Cu3 Ga4 Pt1 (P4/mmm) by PET-OMat-S (machine-learned potential) (remark: without LO-TO splitting) → highest optical phonon frequency at Γ 186 1/cm
Pb2GeSn (P3m1), -1.6% biaxial strain in the (0001) plane by PET-OMat-S (machine-learned potential) (remark: without LO-TO splitting) → highest optical phonon frequency at Γ 168 1/cm
Ba1 Cu2 Se2 (P-3m1), in the SrCu2Se2 lattice by r²SCAN (remark: without LO-TO splitting) → highest optical phonon frequency at Γ 211 1/cm
Hf2 Ir1 Ta1 (P4/mmm) by GGA-PBEsol (remark: without LO-TO splitting) → highest optical phonon frequency at Γ 174 1/cm
Br1 Cs1 F2 (Pnnm), +1.5% (010) biaxial strain by r²SCAN (remark: without LO-TO splitting) → highest optical phonon frequency at Γ 449 1/cm
Hf1 N2 O1 Ti1 (I4mm), +0.8% (110) biaxial strain by GGA-PBEsol (remark: without LO-TO splitting) → highest optical phonon frequency at Γ 789 1/cm
Hf2 Mo1 N4 Zr1 (Pmmm) by SevenNet-l3i5 (machine-learned potential) (remark: without LO-TO splitting) → highest optical phonon frequency at Γ 511 1/cm
Bi1 Pb2 Sr1 (P4/mmm), +1.6% (110) biaxial strain by r²SCAN (remark: without LO-TO splitting) → highest optical phonon frequency at Γ 124 1/cm
Pt5 Rh1 (Cmmm), +3% biaxial strain in (010), no Poisson relaxation by r²SCAN (remark: without LO-TO splitting) → highest optical phonon frequency at Γ 165 1/cm
indium arsenate (InAsO4) (I-4) by r²SCAN (remark: without LO-TO splitting) → highest optical phonon frequency at Γ 886 1/cm
Cu3Au-type VPt3, +1.5% axial strain in the [001] direction by GGA-PBEsol (remark: without LO-TO splitting) → highest optical phonon frequency at Γ 186 1/cm
As1 In3 S4 Zn1 (P1) by r²SCAN (remark: without LO-TO splitting) → highest optical phonon frequency at Γ 321 1/cm